Computed values

| Compound | System | Functional | Remark | Result |
|---|---|---|---|---|
| a-O-In-Ga-Zn (14.3 at.% In, 14.3 at.% Ga and 14.3 at.% Zn, balance O) | substitutional osmium on the indium site, site-averaged | HSE06 | this method failed its lab check; a learned potential made the glass | effective correlation energy U (charge +2) 1.18 eV; effective correlation energy U (charge +1) 1.02 eV; effective correlation energy U (charge 0) 0.64 eV |
| amorphous SiO2 | Fe on Si's site, mean over sites | HSE06 | this method failed its lab check; a learned potential made the glass; HSE06 spreads holes too much in silica | effective correlation energy U (charge 0) 1.94 eV; effective correlation energy U (charge -1) 4.54 eV |
| amorphous Si2N2O | F on O's site, mean over sites | HSE06 | this method failed its lab check in oxides; a learned potential made the glass; only 1 of 6 sites gave a value | effective correlation energy U (charge 0) -0.30 eV |
| La₂₀Al₂₀O₆₀ glass | substitutional gallium on the lanthanum site (Ga_La), arithmetic mean over sites | HSE06 | this method failed its lab check; a learned potential made the glass | effective correlation energy U (charge -1) -0.70 eV |
| Ga₄₀O₆₀ glass | substitutional platinum on the gallium site (Pt_Ga), arithmetic mean over sites | HSE06 | this method failed its lab check; a learned potential made the glass | effective correlation energy U (charge 0) 0.37 eV; effective correlation energy U (charge -1) 1.76 eV; effective correlation energy U (charge -2) -0.52 eV |
| Hf₃₃.₃₃O₆₆.₆₇ glass | substitutional platinum on the hafnium site (Pt_Hf), arithmetic mean over sites | HSE06 | this method failed its lab check; a learned potential made the glass | effective correlation energy U (charge 0) 1.95 eV; effective correlation energy U (charge -1) -0.57 eV; effective correlation energy U (charge -2) 1.89 eV; effective correlation energy U (charge -3) -0.55 eV |
| amorphous Y2O3 | As on Y's site, mean over sites | HSE06 | this method failed its lab check; a learned potential made the glass | effective correlation energy U (charge +1) -1.47 eV; effective correlation energy U (charge 0) 2.50 eV |
| Hf₁₆.₆₇Si₁₆.₆₇O₆₆.₆₇ glass | substitutional niobium on the silicon site (Nb_Si), arithmetic mean over sites | HSE06 | this method failed its lab check; a learned potential made the glass | effective correlation energy U (charge 0) 0.87 eV |
| Al₅₀N₅₀ glass | aluminum vacancy (V_Al), arithmetic mean over sites | HSE06 | this method failed its lab check in oxides; a learned potential made the glass | effective correlation energy U (charge -2) 0.29 eV |
| Ta₂₈.₅₇O₇₁.₄₃ glass | substitutional germanium on the tantalum site (Ge_Ta), arithmetic mean over sites | HSE06 | this method failed its lab check; a learned potential made the glass | effective correlation energy U (charge -2) -1.70 eV |
| Si₃₆.₃₆O₄₅.₄₅N₁₈.₁₈ glass | substitutional arsenic on the silicon site (As_Si), arithmetic mean over sites | HSE06 | this method failed its lab check in oxides; a learned potential made the glass; HSE06 spreads holes too much in silica | effective correlation energy U (charge 0) -0.68 eV |
| Hf₁₂.₅Al₂₅O₆₂.₅ glass | copper interstitial (Cuᵢ), arithmetic mean over sites | HSE06 | this method failed its lab check; a learned potential made the glass; only 3 of 6 sites gave a value | effective correlation energy U (charge +1) 2.82 eV; effective correlation energy U (charge 0) -0.73 eV |
| Mg₁₄.₂₉Al₂₈.₅₇O₅₇.₁₄ glass | substitutional nitrogen on the oxygen site (N_O), arithmetic mean over sites | HSE06 | this method failed its lab check; a learned potential made the glass | effective correlation energy U (charge 0) 0.34 eV |
| amorphous Al2O3 | As on Al's site, mean over sites | HSE06 | this method failed its lab check; a learned potential made the glass | effective correlation energy U (charge +1) -0.72 eV; effective correlation energy U (charge 0) 2.80 eV |
| Si₄₂.₈₆N₅₇.₁₄ glass | substitutional phosphorus on the nitrogen site (P_N), arithmetic mean over sites | HSE06 | this method failed its lab check in oxides; a learned potential made the glass; only 3 of 6 sites gave a value | effective correlation energy U (charge 0) 2.00 eV |
| Hf₁₈.₁₈Si₁₈.₁₈O₄₅.₄₅N₁₈.₁₈ glass | substitutional tin on the silicon site (Sn_Si), arithmetic mean over sites | HSE06 | this method failed its lab check in oxides; a learned potential made the glass | effective correlation energy U (charge -1) -1.04 eV |
| amorphous ZrO2 | Sb on Zr's site, mean over sites | HSE06 | this method failed its lab check; a learned potential made the glass | effective correlation energy U (charge 0) -1.23 eV |
| Te₃₃.₃₃O₆₆.₆₇ glass | substitutional nickel on the tellurium site (Ni_Te), arithmetic mean over sites | HSE06 | this method failed its lab check; a learned potential made the glass; only 3 of 6 sites gave a value | effective correlation energy U (charge -2) 2.39 eV |
| amorphous La2O3 | electrons trapped by the film itself, mean over sites | HSE06 | this method failed its lab check; a learned potential made the glass | effective correlation energy U (charge -1) 0.41 eV |